Simulation summary

| Crystal | Space group | Case | Method | Nearest-neighbor O-S distance (charge state 0) [Å] |
|---|---|---|---|---|
| 2H-MoS2 | P63/mmc, hexagonal | O interstitial defect (O(i)) | r²SCAN+rVV10 | 1.48 |